DFT (r2SCAN) run on amorphous InGaZnO4 of low density (5.24 g/cm³), Zn atom (bonded to 5 O; to 4 O without the defect; 3.94 Å from the defect) at interstitial H (charge -1; as a hydroxyl; nearest metals In at 2.6 Å, In at 2.6 Å, Ga at 2.7 Å, Ga at 2.8 Å and In at 2.8 Å) (remark: such values missed their lab check; a learned potential made the glass; metals trap two of the electrons, and in HSE06 such forms are almost never as stable as charge +1) finished: quadrupole coupling C_Q of ⁶⁷Zn = 31.6 MHz, field-gradient asymmetry η = 0.25